Calculated properties

crystal; space group; functional; reflectance at 58.4 nm by TDDFT [%]; reflectance at 30.4 nm by TDDFT [%]; depth of absorption at 58.4 nm by TDDFT [nm]; depth of absorption at 30.4 nm by TDDFT [nm]
CoSn2; I4/mcm; r²SCAN; 2; 0.62; 31.4; 15.4
NbV2P; P42/n; r²SCAN; 31.1; 0.95; 9.9; 12.5
orthorhombic B1 Fe1 Si1; Cmcm, no. 63; r²SCAN; 27.7; 0.62; 11.8; 33.9
orthorhombic Al1 P3 Si1; Pnma, no. 62; LDA; 10.6; 0.25; 40.8; 260.2
orthorhombic Nb1 Rh1 Sb1; Pnma, no. 62; r²SCAN; 16.41; 1.88; 12.3; 9.7
orthorhombic Mo1 N2 Ti1; Pmmn, no. 59; LDA; 26.9; 3.63; 4.7; 6.4
BaNiAl4; Cmcm; r²SCAN; 2.8; 0.29; 21.5; 81.5
calcium ferrite-type CaAl2O4; Pnma, no. 62; r²SCAN; 19.0; 2.87; 5.9; 15.2
RuO2; P42/mnm; LDA; 11.6; 1.7; 6.4; 12.8
cubic B1 C4 Li1 N4; P-43m, no. 215; LDA; 1.3; 0.30; 26.2; 33.1
orthorhombic Ba1 Rh1 Sn1; Pnma, no. 62; r²SCAN; 6.5; 0.62; 9.9; 21.2
orthorhombic Al2 Mg1 S4; Cccm, no. 66; r²SCAN; 8.7; 0.20; 23.0; 460.2